Computed values

| crystal | case | functional | C 2p share of the extra electron's orbital in the relaxed anion [%] | O 2p share of the extra electron's orbital in the relaxed anion [%] | share of the extra electron's orbital in the relaxed anion that lies outside the free atoms' occupied shells [%] | root-mean-square radius of the extra electron's orbital in the relaxed anion [Å] |
|---|---|---|---|---|---|---|
| gaseous GaMe3(CO) | name: carbonyltrimethylgallium | ωB97M-V//ωB97X-D3(BJ) | 63 | 25 | 7 | 1.8 |